First-principles data

Nb2AsP (space group Imm2) was studied in LDA, where its density of states within about 0.2 eV of the Fermi energy equals 0.171 states/eV per atom, its VRH shear modulus G equals 112.0 GPa and its Hill Young's modulus EH equals 282.8 GPa.
Within PBE, the point defect N_{O} in ceria (CeO2) (space group Fm-3m) (doped with 25% nitrogen) is found to have a total magnetization of the cell of 1 Bohr magnetons.
Within r2SCAN, ordered Sn0.5Ge0.5O2 (space group P21/c) is found to have a VRH shear modulus G of 131.2 GPa, a Hill Young's modulus EH of 335.2 GPa, a ν (Hill average) of 0.278, a polycrystalline longitudinal elastic wave velocity vl of 7.688 km s⁻¹, a transverse wave speed cT in a polycrystalline solid of 4.264 km s⁻¹ and a Debye temperature from elastic wave velocities of 660.9 K.
Ga6As2Sb3P (space group Cm) was studied in PBEsol, where its mass density equals 5.339 g/cc, its average nearest-neighbor distance equals 2.469 Å, its lattice parameter a equals 21.42 Å, its unit cell dimension b equals 4.129 Å, its c equals 6.784 Å and its cell angle beta (conventional cell) equals 90.02 °.